{"compound": "monoclinic magnesium vanadium oxide (MgVO2)", "space_group": "C2/m, no. 12", "method": "r2SCAN", "G_H [GPa]": 124.0, "polycrystalline Young's modulus (Hill) [GPa]": 303.3, "largest atomic spin magnetic moment [Bohr magnetons]": 2.486, "Poisson's ratio (Hill)": 0.222, "longitudinal wave speed c_L in a polycrystal [km s⁻¹]": 8.639, "transverse acoustic velocity v_T in polycrystalline form [km s⁻¹]": 5.162}
{"compound": "Au4Ni3", "space_group": "Cm", "method": "PET-OMat-S (machine-learned potential)", "G_H [GPa]": 29.34, "polycrystalline Young's modulus (Hill) [GPa]": 82.80, "Poisson's ratio (Hill)": 0.411, "longitudinal wave speed c_L in a polycrystal [km s⁻¹]": 3.557, "transverse acoustic velocity v_T in polycrystalline form [km s⁻¹]": 1.384, "θ_D^el [K]": 189.7}
{"compound": "CsCuBr3", "space_group": "I4/mmm", "method": "PBEsol", "G_H [GPa]": 6.54, "polycrystalline Young's modulus (Hill) [GPa]": 17.41, "elastic constant C11 [GPa]": 38.30, "elastic constant C12 [GPa]": 13.93, "elastic constant C13 [GPa]": 6.69, "elastic constant C33 [GPa]": 27.04}
{"compound": "orthorhombic CdAg2GeSSe3", "space_group": "Aem2, no. 39", "method": "PET-OMAD-S (machine-learned potential)", "G_H [GPa]": 14.56, "polycrystalline Young's modulus (Hill) [GPa]": 40.19, "maximum phonon frequency at Γ (simulation cell) [cm⁻¹]": 339.1, "relative energy E_rel (reference: Cm ordering) [meV/atom]": 0.443, "Poisson's ratio (Hill)": 0.380, "longitudinal wave speed c_L in a polycrystal [km s⁻¹]": 3.659}